Computed values

clean m-HfO$_2$($\bar{1}$11), surface O atom (bonded to O and 2 Hf; 1.5 Å below the adsorbate-free surface's top heavy atom; one of 2 alike) beside reacted XeF2 (split into Xe (on Hf) and 2 × F (on Hf)), at a coverage of 0.76/nm²
functional: HSE06 ΔSCF on r²SCAN+rVV10 geometries
remark: its lab check passed, but had no case like this; other products may be lower; less sure, as electrons probably drifted into a level that the hole pulls down
O 1s binding energy (referenced to the vacuum level of the adsorbate-free surface, calibrated to one measured line): 537.34 eV
O 1s binding energy shift relative to the substrate peak: 1.86 eV

the gas-phase dissociative electron attachment e⁻ + GeHFCl2 → GeFCl2 + H⁻
functional: B2GP-PLYP-D3(BJ)//ωB97X-D3(BJ)
remark: not checked against measurements
0 K thermochemical threshold energy: 2.84 eV

adsorbate-free wurtzite ZnO(10$\bar{1}$0), reaction Zn* + 2 HCl(g) + 2 NMe3(g) → Zn vacancy holding 2 H + ZnCl2(NMe3)2(g) at a top Zn atom (originally bonded to 3 O), 1.34 nm² surface cell
functional: rev-vdW-DF2//r²SCAN+rVV10
remark: not checked against measurements
overall reaction energy per removed atom: -3.12 eV

monoclinic zirconium(IV) oxide (P2$_1$/c), As$_{\mathrm{Zr}}$ defect, q = -1, defect density 1×10²⁰ cm⁻³, without phonon-carrier scattering, orientational average
functional: r²SCAN + T-matrix and Boltzmann transport
remark: this method missed its lab check on dopants that give free carriers; the host's anharmonic force constants fit less well than usual
LTC at 300 K with the defect modelled solely by its mass difference ΔM: 10.7 W/mK

Si$_{0.75}$Ge$_{0.25}$(001)/SiO$_2$ heterostructure with the Si$_{0.75}$Ge$_{0.25}$ epitaxially strained to Si, O dangling bond (backed by one Si) (charge -1; 5.5 Å into the amorphous SiO2 from the interface; nearest its centre are O at 0.0 Å, Si at 1.5 Å and O at 2.7 Å) in a stack
functional: PBEsol on HSE06 geometries
remark: atoms' shifts narrowly missed their lab check; one small model of the interface; the alloy is an ordered stand-in
initial-state O 1s BE shift due to the defect for the atom with the higher of 2 distinct values 3.1 Å from its center: -0.85 eV
defect-induced Si 2p core-level binding-energy shift without final-state effects, for an individual atom 3.4 Å from the defect centre: -1.03 eV
defect-induced Si 2p core-level binding-energy shift without final-state effects, for an individual atom 3.5 Å from the defect centre: -0.83 eV
defect-induced Si 2p core-level binding-energy shift without final-state effects, for an individual atom 3.6 Å from the defect centre: -0.97 eV
defect-induced Si 2p core-level binding-energy shift without final-state effects, for an individual atom 3.7 Å from the defect centre: -0.90 eV
defect-induced O 1s core-level binding-energy shift without final-state effects, for an individual atom 3.7 Å from the defect centre: -0.76 eV

gas-phase dissociative ionization e⁻ + SiMe(OEt)3 → Si(OEt)3⁺ + CH3 + 2 e⁻
functional: PBE0-D3(BJ)//ωB97X-D3(BJ)
remark: not checked against measurements
0 K thermochemical threshold energy: 9.87 eV

Hf$_{0.5}$Zr$_{0.5}$O$_2$ doped with 12.5% Mo (cation-site basis) in the polar orthorhombic Pca2_1 phase, with 6.25% cation vacancies (cation-site basis) as charge compensation, σ = 0, Zr$_{14}$Hf$_{12}$Mo$_4$O$_{64}$ SQS (one configuration), monodomain, direction 1 = longest axis, direction 3 = +P defined from the fluorite structure
functional: PBEsol
remark: not checked against measurements; functionals disagree widely
e$_{33}$: -0.95 C m⁻²

Σ11 (113)[1-10] symmetric tilt grain boundary in CsCl-type RuAl
functional: RPBE
remark: not checked against measurements
GB energy: 1.539 J/m^2

an adlayer of WCp on W(110), 1.78 nm² cell
functional: r²SCAN+rVV10//rev-vdW-DF2
remark: not checked against measurements; at best metastable in rev-vdW-DF2
ΔE$_f$ per adsorbate at 4.5 nm^-2 vs. W(s), CH$_4$(g), H$_2$(g), mean: 5.61 eV

H$_2$S on bare beta-Ga$_2$O$_3$(010), molecular adsorption, coverage 0.73 nm⁻²
functional: r²SCAN+rVV10
remark: the surface is metastable, as it has a lower form; at best metastable, as a reacted form is lower in r2SCAN+rVV10
deformation energy of the surface: 0.39 eV
E(adsorbate in adsorbed geometry) − E(relaxed free adsorbate): 0.04 eV
E$_{int}$ between the deformed adsorbate and surface: -1.50 eV
E$_{ads}$,nl (nonlocal dispersion part of the adsorption energy): -0.19 eV
ΔZPE_ads: 0.08 eV
top harmonic vibrational wavenumber of the adsorbate: 2279 cm⁻¹

trimethyl(pyrrolidino)silane adsorbed on amorphous SiO2 with 4.1 OH per nm², coverage 0.69 per nm², intact
functional: r²SCAN+rVV10
remark: this method missed its lab check; one small patch, and a learned potential made the glass; the surface is metastable, as it has a lower form; at best metastable, as a reacted form is lower in r2SCAN+rVV10
binding energy to the surface (negative if bound): -1.16 eV

orthorhombic Sc$_6$Pb$_5$ (Ibam), DFT-r2SCAN optimised structure, c$_0$ < a$_0$ < b$_0$
functional: LAK + Boltzmann transport with a constant mean free path
remark: not checked against measurements
orbital contribution to the transverse MR ratio (3-axis avg., B·λ = 100 T·nm): 4.7 %
orbital contribution to the transverse MR ratio (3-axis avg., B·λ = 1000 T·nm): 99 %
longitudinal orbital magnetoresistance Δρ/ρ at Bℓ = 100 T nm, averaged over three axes: 2.1 %
longitudinal orbital magnetoresistance Δρ/ρ at Bℓ = 1000 T nm, averaged over three axes: 26 %

reaction [Pd(NH$_2$OH)(H$_2$O)$_3$]²⁺ + NH$_2$OH ⇌ [Pd(NH$_2$OH)$_2$(H$_2$O)$_2$]²⁺ + H$_2$O in aqueous solution, ligand, in any protonation state: hydroxylamine
functional: r²SCAN-D4/SMD//B3LYP-D4 with no outer waters
remark: the same calculation in ωB97M-V/SMD missed its lab check; the method's mean absolute error on like measurements is 8.8 log units
log10 K$_{assoc}$ at T = 25 °C: 10.6

clean (100) surface of silicon with p(2×2) ordering of buckled dimers, surface Si atom (bonded to 3 Si, and to O of the adsorbate; 0.5 Å below the adsorbate-free surface's top heavy atom) beside intact adsorbed iPrOH, at a coverage of 0.85/nm²
functional: r²SCAN on r²SCAN+rVV10 geometries
ground-state partial charge on Si from Bader analysis: 0.30 e
final-state partial charge on Si from Bader analysis, including the charge of the core hole: -0.53 e

4H-carborundum, vanadium-for-Si substitution, 4H structure, k site of the Si sublattice, defect charge +1, phonon-carrier scattering excluded, isotropic average
functional: PBEsol (partly with r²SCAN force constants) + T-matrix and Boltzmann transport
remark: the same calculation in r2SCAN missed its lab check on dopants that give free carriers; the defect's scattering is probably a little low; from a small supercell, whose images affect the defect strongly
k$_L$ (300 K, defect conc. 1e17 cm⁻³): 425 W/mK
k$_L$ (300 K, defect conc. 1e18 cm⁻³): 419 W/mK
k$_L$ (300 K, defect conc. 1e19 cm⁻³): 375 W/mK
κ$_{ph}$ (T = 300 K, N$_{def}$ = 1 × 10²⁰ cm⁻³): 235 W/mK
phonon thermal conductivity at 300 K and a defect density of 1 × 10²¹ cm⁻³: 100 W/mK

N dangling bond (backed by three Ga) near the interface of SiO$_2$ on the polar faces of Al$_{0.25}$Ga$_{0.75}$N, 0.9 Å into the Al0.25Ga0.75N from interface 2, the N face, (000-1), of Al0.25Ga0.75N against SiO2, total charge 0, reaction: N• + H2 → N-H + H
functional: HISS
remark: one path at one site in one model; a route with other bond changes is lower; a higher saddle may be missing; not checked against measurements
forward activation energy: 1.06 eV
E$_a$,rev: 1.50 eV

thermal ALD of MoSi$_2$ with MoF$_6$ precursor followed by Si$_2$H$_6$ co-reactant on MoSi$_2$(10$\bar{1}$1) (hexagonal phase, Si termination), doses: 10 Pa for 2 s then 100 Pa for 10 s, with 5 s purges
functional: a mean-field microkinetic model on RPBE//rev-vdW-DF2 (worse than guessing on published processes)
remark: this model missed its lab check; some by-products' volatility is assumed; saturation is unsure, as dense layers rebuild the surface; no growth of MoSi2; that may be false, as this functional puts deposition too far uphill; not yet steady
net number of Mo atoms deposited per unit area per cycle at 100 °C: 0.00 atoms/nm²
net number of Si atoms deposited per unit area per cycle at 100 °C: -0.0097 atoms/nm²

gas-phase electron-impact dissociative ionization SbOF + e⁻ → O⁺ + SbF + 2e⁻
functional: ωB97M-V//ωB97X-D3(BJ)
remark: not checked against measurements
0 K thermochemical threshold energy: 18.38 eV

InGaZnO4 (P2/m), Al on Ga's site next to N on O's site, with its cations ordered, in its lowest form at each charge
functional: HSE06
remark: the supercell may bias an open shell's anisotropy; not checked against measurements
formation energy change ΔE$_{form}$ at the VBM for defect charge +2 and a -1.5% hydrostatic change in cell volume: 166 meV
formation energy change ΔE$_{form}$ at the VBM for defect charge +2 and a +1.5% hydrostatic change in cell volume: -171 meV
ΔE$_{form}$ (-2% biaxial strain, (001) plane, q = +2, E$_F$ at VBM): -298 meV
ΔE$_{form}$ (+2% biaxial strain, (001) plane, q = +2, E$_F$ at VBM): 221 meV
formation energy change ΔE$_{form}$ at the VBM for defect charge +2 (uniaxial stress ∥ [100], -1% strain): 19 meV
formation energy change ΔE$_{form}$ at the VBM for defect charge +2 (uniaxial stress ∥ [100], +1% strain): -20 meV

a-Al$_2$O$_3$ (7.2 OH/nm²), reaction O-H* + Mo(NtBu)2(NMe2)2 → O-Mo(NtBu)2(NMe2)* + HNMe2 (Mo(NtBu)2(NMe2)2 = bis(tert-butylimido)bis(dimethylamido)molybdenum) at a full inhibitor layer of (dimethylamino)trimethylsilane (bound by SiMe3(NMe2) + H* → SiC3H9* + C2H7N; 2.7 per nm²), less one molecule per cell,, 1.11 nm² supercell
functional: r²SCAN+rVV10
remark: not checked against measurements; from a constrained structure, not a true saddle; one patch of a glass that a learned potential made; the slab has a lower form; the true top may be higher
transition-state energy relative to the separated reactants: -0.32 eV
ΔE$_{TS}$ = E$_{TS}$(with inhibitor) − E$_{TS}$(without inhibitor), best site on each surface: 0.86 eV

pristine Ru(0001), one impact of a neutral 5 eV O atom, normal impact on a slab at 0 K, aimed 0.1 Å away from the topmost Ru, with a top Ru atom 0.10 Å off the incident axis and another Ru, 2.0 Å deep, 1.48 Å off it
functional: r²SCAN molecular dynamics
remark: not checked against measurements; one trajectory, not a mean
no. of slab bonds still broken at the end: 0.00

gaseous Mo(O)Et⁺, singlet, rearranged, cation of: ethyloxomolybdenum
functional: ωB97X-D3(BJ)
remark: a ground state's spin is unsure
stockholder (Hirshfeld) charge on Mo: 1.00 e
stockholder (Hirshfeld) charge on O: -0.20 e

a 2-atom Ag cluster on Ta(110), lowest form found, unreacted with the surface
functional: r²SCAN+rVV10
remark: this method missed its lab check
binding energy per atom relative to isolated adatoms (positive = bound): 0.00 eV
single-atom removal energy, referenced to an isolated adatom on the surface: 0.01 eV
ΔE per atom relative to bulk metal: -0.29 eV
E$_{bind}$ per atom, free-atom reference (positive = stable): 3.46 eV

beryllium-doped Hf$_{0.5}$Zr$_{0.5}$O$_2$ in the polar Pca2_1 phase, Be on 3.12% of cation sites with compensating V_O on 1.56% of O sites, (001)-oriented film at +2% biaxial strain, single Zr$_{16}$Hf$_{15}$BeO$_{63}$ special quasirandom structure
functional: LDA
remark: not checked against measurements
calculated band gap E$_g$ (counting any defect levels): 3.72 eV

amorphous In-Ga-Zn oxide (In:Ga:Zn = 2:2:1), O atom (bonded to 2 In, 1 Ga and 1 Zn; 3.28 Å from the defect) at interstitial H (charge -1; as a hydroxyl; nearest metals Ga at 2.3 Å, In at 2.5 Å, In at 2.7 Å, In at 2.9 Å and Zn at 3.2 Å)
functional: HSE06 on r²SCAN geometries
remark: such values missed their lab check; a learned potential made the glass; metals trap two of the electrons, and in HSE06 such forms are almost never as stable as charge +1
¹⁷O quadrupole coupling C_Q (eQV_zz/h): 3.71 MHz

the gas-phase dissociation TiF4(PMe3) → TiF3(PMe3) + F
functional: ωB97M-V//ωB97X-D3(BJ)
remark: not checked against measurements
BDE at 0 K: 5.18 eV

amorphous In-Ga-Zn oxide (In:Ga:Zn = 2:1:1), Zn atom (neighbours O at 1.88, 2.04, 2.18 and 2.21 Å; H at 1.93 Å; nearest metal Ga at 2.85 Å; 1.93 Å from the defect) at an O vacancy holding one H (charge +1; as H on metal; the missing O was bonded to 2 In and 2 Zn; nearest metals Zn at 2.0 Å, In at 2.2 Å, In at 2.2 Å, Zn at 2.5 Å and Zn at 3.5 Å)
functional: r²SCAN ΔSCF
remark: not checked against measurements; a learned potential made the glass; without the cell's charged background, about 0.2 eV higher per unit of positive charge
XPS chemical shift ΔE$_b$ of the Zn 2p level relative to its mean in the defect-free film: 0.54 eV

homogeneous gas-phase ligand metathesis HfCl$_4$ + SiH$_3$N(CH$_3$)$_2$ → Hf(N(CH$_3$)$_2$)Cl$_3$ + SiH$_3$Cl
functional: PW6B95-D3(BJ)//ωB97X-D3(BJ)
remark: not checked against measurements
ΔH of reaction at 298 K: 21.9 kJ/mol

reaction TaCl$_5$(g) + 9/2 SiH$_3$CH$_3$(g) → TaSi$_2$(s) + 5/2 SiCl$_2$(g) + 27/4 H$_2$(g) + 9/2 CH$_3$(g)
functional: optB88-vdW//rev-vdW-DF2
remark: this method missed its lab check, putting depositions too far uphill
ΔE$_{elec}$ of reaction: 12.06 eV
Gibbs free energy of reaction at 200 °C and 1 bar partial pressure of each gas: 6.11 eV
Gibbs free energy of reaction at 300 °C and 1 bar partial pressure of each gas: 5.05 eV
Gibbs free energy of reaction at 400 °C and 1 bar partial pressure of each gas: 3.97 eV

gaseous CuC11H23N2O in the saturated vapor over solid Cu2(C11H23N2O)2 (C11H23N2O has SMILES CC(C)N=C([N-]C(C)C)OC(C)(C)C), molecular solid, SG Pbca, 4 f.u./cell
functional: r²SCAN+rVV10//rev-vdW-DF2
remark: the same calculation in rev-vdW-DF2 missed its lab check on differences between like compounds; melting and decomposition are ignored
gas-phase mole fraction at the 1 Torr saturation temperature: 2.3e-19

N dangling bond (back-bonded to two Si atoms) with added F near the Si$_4$O$_5$N$_2$/Si(001) interface, 4.5 Å from interface 2 on the amorphous Si$_4$O$_5$N$_2$ side
functional: r2SCAN
remark: one site in one model; the site was built around H, so may be tight; a lower structure may be missing; not checked against measurements
binding energy (positive if bound) relative to interstitial F 4.7 Å into the amorphous Si4O5N2 (Fermi level at the VBM of Si): -1.28 eV
binding energy (positive if bound) relative to interstitial F 4.7 Å into the amorphous Si4O5N2 (Fermi level at mid-gap of Si): -2.04 eV
binding energy (positive if bound) relative to interstitial F 4.7 Å into the amorphous Si4O5N2 (Fermi level at the CBM of Si): -2.80 eV

gaseous BH2F⁺, doublet, cation of: fluoroborane
functional: ωB97X-D3(BJ)
harmonic vibrational frequency of mode 1 of 6 (ascending order): 439 cm⁻¹
harmonic vibrational frequency of mode 2 of 6 (ascending order): 684 cm⁻¹
harmonic vibrational frequency of mode 3 of 6 (ascending order): 874 cm⁻¹
harmonic vibrational frequency of mode 4 of 6 (ascending order): 1546 cm⁻¹
harmonic vibrational frequency of mode 5 of 6 (ascending order): 1675 cm⁻¹
harmonic vibrational frequency of mode 6 of 6 (ascending order): 2213 cm⁻¹